Simulation summary

* Sr2MgSe3 [No. 71]: r2SCAN (remark: doubtful) average electron effective mass 0.40 m0
* Lu4SnSiS2 [No. 119]: PBEsol mean atomic volume 21.9 Å3/atom